{"compound": "stishovite (silicon(IV) oxide)", "space_group": "P42/mnm", "system": "(100) surface, film 4.2 angstroms in thickness", "method": "HSEsol", "electron affinity (EA) [eV]": 3.73, "lab value": "SiO2 (phase not stated): electron affinity = 0.9 eV"}
{"compound": "CaAl2Si2-type BaCd2As2", "space_group": "P-3m1", "system": "(10-11) surface, film 13.9 angstroms in thickness", "method": "DFT-r2SCAN", "electron affinity (EA) [eV]": 3.78}
{"compound": "GePtS2Se2", "system": "antimony dopant on a selenium site (Sb_{Se}) in a sheet, 1-in-12 replacement", "method": "DFT-HSE06", "remark": "doubtful", "electron affinity (EA) [eV]": 5.69}
{"compound": "β-HgS", "space_group": "F-43m", "system": "(110) surface, 4.2 Å film", "method": "DFT-PBE", "electron affinity (EA) [eV]": 4.25}
{"compound": "In2SeS", "space_group": "P3m1", "system": "sheet, 3 layers", "method": "PBE+D3(BJ)", "remark": "doubtful", "electron affinity (EA) [eV]": 4.83}
{"compound": "dicesium oxide", "system": "thin (11-20)-oriented layer, slab thickness of about 8 Å", "method": "HSE06@PBE", "electron affinity (EA) [eV]": 1.26}
{"compound": "CsI3", "space_group": "Pnma", "system": "(010) surface, 10.2 Å film", "method": "DFT-PBEsol", "electron affinity (EA) [eV]": 3.81}
{"compound": "dilithium hexafluorozirconate", "space_group": "P-31m", "system": "(10-10) surface, film 17.2 angstroms in thickness", "method": "LAK", "electron affinity (EA) [eV]": 1.88}